| formula | system | method | remark | electron affinity (EA) [eV] |
|---|---|---|---|---|
| P2Se3 | 2D sheet, in-plane uniaxial ε = +2%, ⊥ shortest lattice translation | DFT-PBEsol | - | 3.7 |
| BiSbTe3 | sheet | PBE+D3 | - | 4.3 |
| SnZnSe2 | 2D sheet | SCAN | doubtful | 4.0 |
| ordered GaSe0.75S0.25 | 2D sheet, biaxial in-plane strain ε = +1% | HSEsol | - | 3.6 |
| BaPbSn2F8 | 2D sheet, biaxial in-plane strain ε = -1.5% | DFT-PBE | - | 1.7 |
| Bi2S3 | 2D sheet | PBE+D3(BJ) | - | 5.5 |
| GeSe | 2D sheet, biaxial in-plane strain ε = +3% | DFT-PBEsol | - | 3.6 |
| Sb4S3SeTe2 | sheet, +2.4% uniaxial strain in its plane, at right angles to a shortest lattice vector | DFT-PBEsol | doubtful | 4.7 |
| InGaSSe | 2D sheet, biaxial in-plane strain ε = +0.75% | HSE06@PBE | - | 4.2 |
| MnBi2S4 | 2D sheet, biaxial in-plane strain ε = +1% | DFT-PBEsol | - | 4.8 |
| HfW2S3Se3 | 2D sheet, biaxial in-plane strain ε = +1% | HSE06@PBE | - | 5.1 |
| VReS4 | 2D sheet | DFT-PBEsol | - | 4.4 |